First-principles data

VOF (No. 14) / DFT-PBE / G 63 GPa / Young's modulus (Y) 167 GPa
Na2CuV2F14 (No. 4) / r²SCAN+U+rVV10 / mean atomic volume 12.5 Å3/atom
NaCuAl2Te4 (I-42m) / HSEsol / calculated bandgap energy 1.68 eV
BiCdSe2I (No. 12) / r²SCAN+rVV10 / ρ_calc 6.91 g/cm^3 / energy relative to the most stable decomposition products 3 meV/atom / atomisation energy per atom 2.73 eV per atom
Fe5O8 (No. 5) / DFT-r2SCAN / ΔE_f -1.49 eV per atom
LiCrB2O5 (No. 2) / r²SCAN+U / calculated bandgap energy 3.42 eV
SrLaMnFeO6 (No. 146) / r²SCAN+U / ρ_calc 6.21 g/cm^3
MoHCl2 (No. 63) / r²SCAN+U+rVV10 / mean atomic volume 20.9 Å3/atom
Hf3Rh4Sn4 (No. 215) / DFT-r2SCAN / mean atomic volume 22.3 Å3/atom
Mn2WO5 (No. 141) / a test of r²SCAN+U's magnetic order (no splitting calculated) / mean AM spin splitting at the HSE06 level 0.000 eV
LuIrAs (No. 189) / DFT-r2SCAN / mean atomic volume 17.4 Å3/atom
VSiN2 (No. 166), no spin / DFT-r2SCAN / mean atomic volume 8.1 Å3/atom